First-principles data

LAK on r2SCAN geometries run on In-Ga-Zn oxide (amorphous, 1:1:2 metal atomic ratio), Zn atom (bonded to 4 O; to 5 O without the defect; 2.42 Å from the defect) at an O vacancy holding two H (charge +2; as one H on metal and a hydroxyl; the missing O was bonded to 1 In, 1 Ga and 2 Zn; nearest metals In at 2.0 Å, Zn at 2.2 Å, Zn at 2.4 Å, Ga at 2.6 Å and Zn at 3.5 Å) (remark: such values missed their lab check; a learned potential made the glass; includes a lasting rearrangement of the glass) finished: nuclear quadrupole coupling constant C_Q of ⁶⁷Zn = -21.2 MHz
ωB97M-V//r2SCAN+rVV10 run on amorphous SiO₂ surface bearing 4.1 OH groups per nm², reaction O-H* + Ru(chd)(CO)3 → O-Ru(CO)3(chd·H)* (Ru(chd)(CO)3 = tricarbonyl(1,3-cyclohexadiene)ruthenium), simulation cell cross-section 1.45 nm² (remark: r2SCAN+rVV10 missed its lab check on barriers; an approximate top, which may be no true saddle; one patch of a glass that a learned potential made; the slab has a lower form) finished: energy barrier with respect to the adsorbed state = 0.86 eV, TS energy relative to separated reactants = -0.10 eV